DFT results

Crystal  Space group  System  Functional  Remark  Result  observed
hexagonal BaSrMg4Ag6 intermetallic  #191  -  PBEsol  -  V/N 22.6 Å3/atom  -
chalcopyrite copper gallium diselenide  -  (100)-plane biaxial strain: +0.5%  HSE06  -  calculated minimum direct band gap 1.343 eV; E(ε) − E(0) 0.301 meV atom⁻¹; avg. in-plane stress (+ = tension) 0.425 GPa  unstrained CuGaSe2 (chalcopyrite, I-42d): band gap 1.68 eV
tetragonal Cd2SSe  #141  (001)-plane biaxial strain: -1.5%  PBEsol  -  lowest zone-center optical phonon frequency (negative if imaginary) 50.00 1/cm  -
cubic hafnium germanide HfGe  #225  -  PBEsol  -  formation energy -0.65 eV per atom  -
CsK2Tl3I6  Cm  -  PBEsol  -  bulk modulus B 14 GPa  -
YScPd2  Fm-3m  -  r2SCAN  -  electronic DOS in a window of about ±0.2 eV centered on the Fermi energy 0.602 states/eV per atom; average Fermi velocity 6.642 10⁵ m/s; intraband plasma frequency ω_p (isotropic average) 6.554 eV; product of resistivity and electron mean free path, averaged over directions 8.488 10⁻¹⁶ Ω m²  -
orthorhombic Ti3NbIr2 intermetallic  #65  -  PBEsol  -  formation energy -0.68 eV per atom  -
CaMgTl2BrCl5  P1  -  r2SCAN  -  bulk modulus B 32 GPa  -
rhombohedral magnesium cadmium zinc sulfide Mg2CdZnS4  #160  -  HSE06  -  lowest zone-center optical phonon frequency (negative if imaginary) 40.87 1/cm  -
trigonal Zn2SSe  #156  (0001)-plane biaxial strain: +0.5%  r2SCAN  -  lattice parameter a 3.920 Å; c lattice constant 6.394 Å; density 4.718 g/cm3; mean NN distance 2.368 Å; distance from selenium to the closest atom in its first coordination shell 2.429 Å; distance from Se to its farthest first-shell neighbor 2.457 Å  -
tetragonal Hf4PdHg intermetallic  #123  -  r2SCAN  -  density 13.85 g/cm3; mean NN distance 2.969 Å; lattice parameter a 3.259 Å; mean radius of the first coordination shell around the hafnium site 3.170 Å  -
orthorhombic CdPtAgAu5 intermetallic  #71  -  PET-OMAD-S (machine-learned potential)  -  VRH shear modulus G 29.07 GPa; Young's modulus E in the Hill approximation 82.18 GPa; maximum phonon frequency at Γ (simulation cell) 170.6 1/cm; excess enthalpy over a mechanical mixture of I4/mmm Pt2AgAu5 and I4/mmm Cd2AgAu5 -2.169 meV atom⁻¹; Voigt-Reuss-Hill Poisson ratio ν_VRH 0.414; isotropic aggregate V_P 3.378 km s⁻¹  -
monoclinic SnSi3GeO9  #5  -  HSE06  doubtful  electron band mass 1.58 m₀  -
monoclinic zinc lead bromide ZnPbBr4  #10  -  r2SCAN+D3(BJ)  -  maximum phonon frequency at Γ (simulation cell) 162.3 1/cm  -
Mg2C3  Pnnm  -1.2% biaxial strain in the (001) plane  r2SCAN  -  static relative permittivity 9.9  -
CoCuAl4  R-3m  on the lattice of PtCuAl4  r2SCAN  -  phonon-limited in-plane resistivity ρ_ab at 300 K 10.69 μΩ-cm; ρ_ph(300 K) along c 16.67 μΩ-cm; λ 0.401; electronic MFP λ_e (T = 300 K) 9.070 nm  -